Calculated properties

| formula | space group | case | functional | electron affinity [eV] | measured |
|---|---|---|---|---|---|
| CoC2N2S2 | C2/m | isolated sheet, 2-layer | HSEsol | 4.09 | - |
| CdI2 | - | point defect Tl_Cd in a sheet, on 1 of 12 sublattice sites | DFT-HSE06 | 5.77 | - |
| Hf2Zr2S4TeSe3 | - | sheet | DFT-PBEsol | 5.24 | - |
| ferroelectric LiNbO3 | R3c | (11-20) surface, 5.1 Å film | DFT-HSE06 | 2.39 | LiNbO3 (R3c): electron affinity = 1.5 eV |